First-principles data

PBEsol predicts that a (100)-oriented film of Ir8Fe3 (thickness ≈ 8 Å, indexed as {510} in the underlying cubic cell, Pt substituted for the outermost Ir) has a mean nearest-neighbor separation of 2.571 Å, a height difference Δz between the highest and lowest atoms of 7.556 Å and a distance from a substituted site to the nearest host atom in the film of 2.585 Å.

PBEsol gives a (001)-oriented film of PdRh4 (thickness ≈ 14 Å, indexed as {110} in the underlying cubic cell, Co substituted for the outermost Rh) a mean nearest-neighbor separation of 2.546 Å, a height difference Δz between the highest and lowest atoms of 11.63 Å and a distance from a substituted site to the nearest host atom in the film of 2.466 Å.

PBEsol predicts that SnAuBa (11-20) (#187) (7.3 Å slab) has a mean nearest-neighbor separation of 2.961 Å, a distance between the top and bottom atomic planes of the slab of 5.160 Å and a min. internuclear distance of 2.741 Å.

r2SCAN predicts that RuTa5 (100) (#12) (9.7 Å slab) has a mean nearest-neighbor separation of 2.705 Å, a distance between the top and bottom atomic planes of the slab of 7.832 Å and a min. internuclear distance of 2.624 Å.

HSE06 gives InCa3N3 (001) (#63) (5.0 Å slab) a mean nearest-neighbor separation of 2.198 Å, a distance between the top and bottom atomic planes of the slab of 2.917 Å and a min. internuclear distance of 2.124 Å.

PBEsol predicts that Bi2ZnSr6 (10-10) (#189) (7.6 Å slab) has a mean nearest-neighbor separation of 3.298 Å, a distance between the top and bottom atomic planes of the slab of 6.303 Å and a min. internuclear distance of 3.252 Å.

PBEsol gives rock-salt SnSe (001) (#225) (14.9 Å slab) a mean nearest-neighbor separation of 2.840 Å, a distance between the top and bottom atomic planes of the slab of 11.73 Å and a min. internuclear distance of 2.798 Å.

PBEsol predicts that a (110)-oriented film of Cu2RhMg3 (~9 Å thick, outermost Mg replaced by Ag) has a mean nearest-neighbor separation of 2.605 Å, a height difference Δz between the highest and lowest atoms of 6.621 Å and a distance from a substituted site to the nearest host atom in the film of 2.621 Å.

r2SCAN predicts that GaIrCaBa (11-20) (#160) (8.6 Å slab) has a mean nearest-neighbor separation of 2.706 Å, a distance between the top and bottom atomic planes of the slab of 7.133 Å and a min. internuclear distance of 2.409 Å.

r2SCAN predicts that the (110) surface of Nb5Ru (P4/mmm) (6.8 Å film) has a mean nearest-neighbor separation of 2.733 Å, a distance between the top and bottom atomic planes of the slab of 4.611 Å and a min. internuclear distance of 2.565 Å.

r2SCAN predicts that InAg2Au3 (001) (#10) (6.4 Å slab) has a mean nearest-neighbor separation of 2.856 Å, a distance between the top and bottom atomic planes of the slab of 4.838 Å and a min. internuclear distance of 2.825 Å.

r2SCAN gives PtMoHf2Si2 (010) (#31) (13.4 Å slab) a mean nearest-neighbor separation of 2.557 Å, a distance between the top and bottom atomic planes of the slab of 12.87 Å and a min. internuclear distance of 2.425 Å.

r2SCAN predicts that the (110) surface of NbPdSi (Pnma) (9.7 Å film) has a mean nearest-neighbor separation of 2.470 Å, a distance between the top and bottom atomic planes of the slab of 8.938 Å and a min. internuclear distance of 2.345 Å.

r2SCAN gives CuCaSb (11-20) (#194) (8.8 Å slab) a mean nearest-neighbor separation of 2.693 Å, a distance between the top and bottom atomic planes of the slab of 6.915 Å and a min. internuclear distance of 2.483 Å.

PBEsol predicts that a (110)-oriented film of AgY2Mg (~10 Å thick, outermost Ag replaced by Au) has a mean nearest-neighbor separation of 3.030 Å, a height difference Δz between the highest and lowest atoms of 7.944 Å and a distance from a substituted site to the nearest host atom in the film of 2.895 Å.

r2SCAN predicts that In2Se (10-11) (#164) (8.9 Å slab) has a mean nearest-neighbor separation of 2.826 Å, a distance between the top and bottom atomic planes of the slab of 7.997 Å and a min. internuclear distance of 2.802 Å.

PBEsol gives PdPtFe2 (110) (#123) (9.5 Å slab) a mean nearest-neighbor separation of 2.589 Å, a distance between the top and bottom atomic planes of the slab of 7.591 Å and a min. internuclear distance of 2.536 Å.

PBEsol gives ZnCo3 (10-10) (#166) (4.3 Å slab) a mean nearest-neighbor separation of 2.363 Å, a distance between the top and bottom atomic planes of the slab of 3.843 Å and a min. internuclear distance of 2.279 Å.

r2SCAN gives GaCu2Pt5 (100) (#55) (8.1 Å slab) a mean nearest-neighbor separation of 2.549 Å, a distance between the top and bottom atomic planes of the slab of 7.225 Å and a min. internuclear distance of 2.457 Å.

r2SCAN predicts that Sn2AuSr (001) (#63) (7.0 Å slab) has a mean nearest-neighbor separation of 2.916 Å, a distance between the top and bottom atomic planes of the slab of 5.230 Å and a min. internuclear distance of 2.697 Å.

r2SCAN predicts that AlCa2Sr (110) (#123) (5.3 Å slab) has a mean nearest-neighbor separation of 3.350 Å, a distance between the top and bottom atomic planes of the slab of 3.061 Å and a min. internuclear distance of 3.104 Å.

HSE06 gives CdCaBaAs2 (100) (#36) (6.6 Å slab) a mean nearest-neighbor separation of 2.814 Å, a distance between the top and bottom atomic planes of the slab of 5.125 Å and a min. internuclear distance of 2.598 Å.

PBEsol predicts that a (001) film of Sr3AgIn (about 11 Å thick ({110} on the underlying tetragonal axes), with Sn for the outermost In) has a mean nearest-neighbor separation of 3.253 Å, a height difference Δz between the highest and lowest atoms of 8.558 Å and a distance from a substituted site to the nearest host atom in the film of 3.307 Å.

r2SCAN predicts that the (10-10) surface of MgAl2B6 (P6/mmm) (13.6 Å film) has a mean nearest-neighbor separation of 1.934 Å, a distance between the top and bottom atomic planes of the slab of 12.31 Å and a min. internuclear distance of 1.667 Å.